Computed values

V_Si near the SiO2/4H-SiC(1-100) interface (3.7 Å into the 4H-SiC from interface 1, at a site bonded to 4 C, Fermi level at the VBM of 4H-SiC, against Si) was studied in r2SCAN (remark: one site in one model; not checked against measurements), where its ΔHf (q = -1) equals 8.51 eV, its ΔHf (q = -2) equals 10.39 eV, its ΔHf (q = -3) equals 12.89 eV and its ΔHf (q = -4) equals 15.83 eV.

monoclinic HfO2 (-111) twin boundary, Y on Hf site (substituting on the most open Hf site, charge -1, one solute atom per 1.32 nm²) was studied in r2SCAN (remark: not checked against measurements; no finite-size charge correction; the two grains differ in potential), where its bulk-to-segregation-site energy difference for the solute, substitutional in bulk HfO2 as reference (negative = exothermic segregation) equals -0.30 eV.

Within DD-RSH-CAM, a Sr atom occupying an Al lattice site in Ga7AlAs8 (No. 216) (an ordered alloy) (remark: a further charge may be stable; this method missed its lab check) is found to have a maximum stable charge state of 0.00 e and a lowest stable defect charge state of -1 e.

a substrate-free Hf0.5Zr0.5O2 film 6 cation layers thick, cut parallel to the (100) plane of the non-polar Pbcn crystal (indexed on a 4.9 × 5.7 × 5.2 Å cell, Hf and Zr in alternate planes, at -3% biaxial strain, bare) was studied in r2SCAN+rVV10 (remark: not checked against measurements; it may have no barrier to the lower form; only metastable), where its specific surface energy (mean of both faces, relative to the equally strained crystal) equals 2.31 J m-2, its excess energy over the strain-free bulk monoclinic polymorph (P21/c) equals 826.7 meV per cation, its excess energy over the most stable geometry identified for the same slab equals 184 meV per cation and its absolute electrostatic potential energy difference between the vacuum regions on either side of the slab equals 0.27 eV.

the product complex of the gas-phase ligand exchange Hf(N(CH3)2)4 + SiH2Cl2 → Hf(N(CH3)2)3Cl + SiH2ClN(CH3)2 (singlet) was studied in ωB97X-D3(BJ), where its entropy minus the summed entropies of the isolated reactants, all at 1 bar and 298 K equals -233.4 J/(mol K), its N–Si distance for the extra bond between the two reactants equals 2.01 Å, its N-Si MBO (additional reactant–reactant bond) equals 0.58 and its overall charge on the first reactant's atoms by Hirshfeld (stockholder) partitioning equals 0.36 e.

The etch step PF3(g) → F (on 1 Ni) + PF2 (on 1 O), which forms POF2, where the POF2 is held as an anion (PF3 breaking its P-F bond) on unpassivated NiO(100) surface (1.38 nm² cell) was studied in r2SCAN+rVV10 (remark: no Hubbard U), where its zero-point correction to the activation barrier (from an intermediate) equals -0.01 eV, its zero-point correction to the apparent activation barrier, measured from the separated reactants equals 0.01 eV and its ZPE(product) − ZPE(separated reactants) equals 0.02 eV.

Within HISS + transition-state theory with a kT/h prefactor, an O vacancy near the amorphous SiO2/β-Ga2O3(-201) interface (5.1 Å into the amorphous SiO2 from interface 1, total charge +1, reaction: Si-H-Si → Si-Si + H on a nearby anion) (remark: one path at one site in one model; the products have a lower arrangement; not checked against measurements) is found to have a log10 k_−1 (k_−1 in s⁻¹, reverse step, ZPE-corrected) at 125 °C of -9.1 and a log10 k_−1 (k_−1 in s⁻¹, reverse step, ZPE-corrected) at 400 °C of 0.1.

A C atom (bonded to H, 2 C and Pt) of intact adsorbed Pt(MeCp)Me3 on bare GaAs(110) (coverage 0.74 per nm²) was studied in r2SCAN on r2SCAN+rVV10 geometries (remark: partly dissociated, with a bond stretched by over 18%), where its Bader charge on C in the ground state equals -0.16 e, its Bader charge of C with the core hole (hole charge included) equals -1.21 e and its Bader electrons gained by the adsorbate upon core-hole creation (overestimates the charge transfer) equals 0.22.

Li diffusing by the vacancy mechanism in AuAl2 (No. 225) (on Al's site, paired with a vacancy of Al) was studied in optB86b-vdW on r2SCAN geometries (remark: the same calculation in r2SCAN missed its lab check), where its Ea for diffusion at constant cv equals 0.90 eV.

A Zn atom (bonded to 2 C, and to Ge of the surface) of intact adsorbed ZnEt2 on buckled-dimer Si0.5Ge0.5(100)p(2×2) surface without adsorbates (coverage 0.82 per nm²) was studied in PBEsol ΔSCF on r2SCAN+rVV10 geometries (remark: its lab check passed, but had no case like this; one random arrangement of the alloy; its calibration, in a metal, may not carry over; at best metastable, as a reacted form is lower), where its Zn 2p3/2 core ionization energy (relative to the vacuum level of the surface with no adsorbate, calibrated using one experimental peak) equals 1026.19 eV.

ZrO2:Lu (Pca2₁, 6.25% cation-site substitution, 1.56% of O sites vacant for charge balance) (clamped to the polar phase's (111) plane at 0% biaxial strain, in its own lowest orientation, one quasi-random Zr30Lu2O63 cell) was studied in r2SCAN+rVV10 (remark: not checked against measurements), where its shortest edge length of the pseudo-cubic unit cell equals 5.070 Å, its second-longest pseudocubic lattice parameter equals 5.112 Å and its pseudocubic long-axis length equals 5.270 Å.

Within RPBE, NiSi2 (No. 225) (fluorite-type structure, in shear on (001) along [100], other stresses relaxed) (remark: not checked against measurements) is found to have a γ_eng at τ_peak of 24.5 %.